DFT results

With GFN1-xTB (tight binding), we obtain for ordered Sn0.5Ge1.5C3 [I-4m2, #119] (remark: without LO-TO splitting) a highest Γ-point phonon frequency of 901 cm^-1.
Calculations on Cu2CdSnS2Se2 [P1, #1] (P1 order with 50% unlike pairs) with PET-MAD-S 1.6 (machine-learned potential) yield a V/N of 23 Å³ per atom.
Calculations on Mn2S3 [R-3c, #167] (at 3 GPa) with DFT (r2SCAN) yield a magnetic moment per atom of 0.0 μB/atom.
Calculations on AuCl3 [P21/c, #14] (at 8 GPa) with GLLB-SC (remark: doubtful) yield a harmonic average of the effective mass of holes over crystal directions of 1.146 m_0.
Calculations on YS2 [P21/c, #14] with r²SCANh yield a V/N of 20 Å³ per atom.
With SOGGA, we obtain for Nb3Se2 [I4/mmm, #139] (+3% biaxial strain in the (001) plane) a computed E_g of 0.0 eV.
Calculations on Cs4KCuO2S [P4/mmm, #123] with DFT-PBEsol yield a V/N of 33 Å³ per atom.
Calculations on CoInSn [F-43m, #216] with LAK yield a DOS near E_F (about ±0.2 eV) of 0.769 states/eV per atom and an average Fermi velocity of 5.539 10⁵ m/s.